{"formula": "rhombohedral LuTi30C31", "sg": "No. 148", "xc": "r2SCAN meta-GGA", "net spin moment [μB/atom]": 0.00}